{"formula": "Hg2TeBr3", "sg": "P21/c", "xc": "r²SCAN+rVV10", "B/G ratio": 2.54, "compressional wave velocity [km s⁻¹]": 2.16, "shear sound velocity [km s⁻¹]": 1.10, "average speed of sound [km s⁻¹]": 1.23, "Debye temperature TD [K]": 117, "theoretical minimum κL [W/m·K]": 0.25}
{"formula": "In5P3Te3", "sg": "Pmm2", "xc": "r²SCAN+rVV10", "B/G ratio": 1.98, "compressional wave velocity [km s⁻¹]": 3.81, "shear sound velocity [km s⁻¹]": 2.09, "average speed of sound [km s⁻¹]": 2.33, "Debye temperature TD [K]": 224, "theoretical minimum κL [W/m·K]": 0.46}
{"formula": "La3Pd4In2", "sg": "C2/m", "xc": "r²SCAN", "per-atom electron population of the occupied La(5d) states": 2.0, "DOS-weighted average of E − EF over occupied La 5d states [eV]": -2.22, "per-atom electron population of the occupied La(4f) states": 0.2, "DOS-weighted average of E − EF over occupied La 4f states [eV]": -2.06, "per-atom electron population of the occupied Pd(4d) states": 9.3, "DOS-weighted average of E − EF over occupied Pd 4d states [eV]": -3.23}
{"formula": "Bi3NiMn2O9", "sg": "C2/c", "xc": "r²SCAN+U", "N_6s(EF) of Bi in states/(eV·Bi atom)": 0.002, "N_6p(EF) of Bi in states/(eV·Bi atom)": 0.005, "N_3d(EF) of Ni in states/(eV·Ni atom)": 0.042, "N_3d(EF) of Mn in states/(eV·Mn atom)": 0.22, "N_2p(EF) of O in states/(eV·O atom)": 0.057}
{"formula": "La3NpO7", "sg": "P-1", "xc": "r²SCAN shifted to the HSE06 gap", "n(589 nm) nearly ⊥ ab": 1.99, "RI at 589 nm (vibration direction 40° from b)": 2.02, "n(589 nm) at 31° from the a axis": 2.05}
{"formula": "Na2PdCl6", "sg": "R-3", "xc": "r²SCAN+rVV10", "in-plane (ab) hole effective mass [m0]": 7.8, "hole effective mass along c [m0]": 4.4}
{"formula": "TiRh6Zn5", "sg": "Cmmm", "xc": "r²SCAN", "Drude plasma energy ħΩ_p [eV]": 4.72, "square root of the mean-square Fermi velocity [×10⁵ m/s]": 5.67, "electrical resistivity times electron MFP [×10⁻¹⁶ Ω m²]": 13.0, "lowest free-carrier plasma energy [eV]": 4.22, "largest principal value of ωp [eV]": 5.47, "best-axis ρλ [×10⁻¹⁶ Ω m²]": 10.1}
{"formula": "LaU2O7", "sg": "P21/m", "xc": "r²SCAN+U", "electric field gradient (EFG) Vzz at lanthanum nuclei [×10²¹ V/m²]": -3.28, "asymmetry parameter η of the La EFG tensor": 0.18, "La NQCC (absolute value) [MHz]": 16.3, "highest La NQR frequency [MHz]": 3.49}
{"formula": "C20H26Cl6N6O4Pu", "sg": "P-1", "xc": "r²SCAN", "r2SCAN-calculated gap in the absence of spin-orbit effects [eV]": 0.51}
{"formula": "L21 Rh2FeSn", "xc": "r²SCAN", "wavelength of the reflectance dip [nm]": 520, "reflectance at the dip [%]": 51}
{"formula": "Mn2(AsO4)(OH)", "sg": "Pnnm", "xc": "r²SCAN+U", "largest local spin moment inside an integration sphere [μ_B]": 4.25, "total energy of the lowest non-AM ordering minus that of the lowest AM ordering [meV per magnetic atom]": -3.7}
{"formula": "TaNb14Pt", "sg": "Cmmm", "xc": "r²SCAN", "(ρλ)_max (worst transport axis) [×10⁻¹⁶ Ω m²]": 10.1}